DFT results

Compound & Space group & Case & Theory & Remark & Result \\
\hline
one Mn atom on free-standing monolayer 1T-SnS2 with two S vacancies, one in each face and as close as they can be & - & - & rev-vdW-DF2 on r2SCAN+rVV10 geometries & not checked against measurements & trans-sheet penetration energy barrier measured from the as-landed position 1.61 eV \\
InGaZnO4 (amorphous, low density, 4.75 g/cm³) & - & Ga atom (bonded to 5 O; 3.44 Å from the defect) at an O vacancy (charge +2; the missing O was bonded to 1 In, 1 Ga and 2 Zn; nearest metals Zn at 2.0 Å, Ga at 2.1 Å, Zn at 2.1 Å, In at 2.9 Å and Zn at 3.1 Å) & r2SCAN meta-GGA & such values missed their lab check; a learned potential made the glass & ⁷¹Ga quadrupole coupling constant (C_Q) 18.0 MHz; ηQ 0.24 \\
second transition state in the aqueous cleavage of the B-O bond of B(OH)2-OSi(OH)3 (a cluster model of borosilicate glass) by HO2⁻ (keeping its O-O bond) & - & 3 further explicit waters, etchant at 1 mol/L, associative path; at this point: B-O breaks & B3LYP-D4/C-PCM & - & B–O distance to the leaving group 2.101 Å; magnitude of the unstable-mode frequency 204 1/cm \\
the gas-phase dissociation InMeF(dmp)⁻ (rearranged) → InMe(dmp) + F⁻ & - & dmp: 3-dimethylaminopropyl & ωB97M-V//ωB97X-D3(BJ) & not checked against measurements; the ion is at best metastable; a dipole-bound anion wouldn't show in this basis & dissociation energy at 0 K 2.00 eV \\
clean (100)-oriented TiN surface & - & C atom (bonded to 2 H and 2 C; one of 2 alike) of intact adsorbed trimethyl(pyrrolidino)silane, adsorbed at an areal density of 0.86/nm² & r2SCAN+rVV10 & - & C–H bond length 1.09 Å; shortest C-C bond distance 1.52 Å; largest bonded C–C distance 1.53 Å; vertical offset Δz from the highest non-H atom of the pre-adsorption surface 3.4 Å \\
a-SiO2 surface at a coverage of 4.1 F nm⁻² & - & etch step (*O)2SiF2 + COF2(g) → (*O)SiF3 + *OCOF (COF2 breaking the Si-O back bond), attack on the 1.61 Å bond of the Si with pre-reaction bonds to F (1.56, 1.58 Å) and O (1.60, 1.61 Å), in a cell of 1.45 nm² & HSE06-D3(BJ)//r2SCAN+rVV10 & r2SCAN+rVV10 missed its lab check on barriers; one patch of a glass that a learned potential made; one site of one small amorphous model; the surface is metastable, as it has a lower form & ΔE‡ relative to the adsorbed reactants 1.98 eV; transition-state energy relative to the separated reactants 1.68 eV; back-reaction barrier 1.75 eV; overall barrier height (largest energy of any state relative to any preceding state) 1.98 eV \\
amorphous ternary oxide containing gallium and zinc in a mole ratio of 1 to 2 & - & Zn atom (bonded to 4 O; 3.23 Å from the defect) at interstitial H (charge +1; as a hydroxyl; nearest metals Zn at 2.3 Å, Zn at 2.4 Å, Ga at 2.5 Å, Zn at 2.5 Å and Zn at 2.6 Å) & HSE06 on r2SCAN geometries & such values missed their lab check; a learned potential made the glass & ⁶⁷Zn C_Q 12.1 MHz \\
amorphous In-Ga-Zn oxide (In:Ga:Zn = 3:1:2) & - & O atom (bonded to 3 In and 1 Zn at 2.04 to 2.34 Å), defect-free, quenched sample 5 & LAK on r2SCAN geometries & such values missed their lab check; a learned potential made the glass & ¹⁷O C_Q -2.83 MHz \\
Ge & Fd-3m & interstitial hydrogen atom at a 90° Shockley partial dislocation, Burgers vector 1/6⟨112⟩, line along ⟨110⟩, glide plane (111), core structure: glide set, with the double-period reconstruction, one defect per 16.1 Å of line & r2SCAN meta-GGA & - & shortest interatomic distance to H at the core in charge state -1 1.58 Å; Löwdin Q(H), core site, charge state -1 -0.10 e; core-centre distance of the minimum-energy site, charge -1 1.9 Å; ΔV/V (Voronoi) of its most favorable site in the clean core (q = -1) 3.8 % \\
one N atom replacing one O atom in amorphous In-Ga-Zn oxide (In:Ga:Zn atomic ratio 4:1:1) & - & defect of charge 0, nitrogen–indium bonds 2.12, 2.17 and 2.27 Å long & r2SCAN meta-GGA & a learned potential made the glass & Bader effective charge of that N -1.09 e \\
Co(CO)3(NO) adsorbed on amorphous HfO2 with 6.7 OH per nm² & - & coverage 0.84 per nm², intact & HSE06-D3//r2SCAN+rVV10 & not checked against measurements; one small patch, and a learned potential made the glass & E_slab+ads − E_slab − E_ads,free -0.78 eV \\
an extra Ge atom in amorphous SiO2 & - & charge +2, mean over cells' lowest sites & r2SCAN meta-GGA & this method missed its lab check; a learned potential made the glass & shortest Ge–X distance (X = any atom) 1.82 Å \\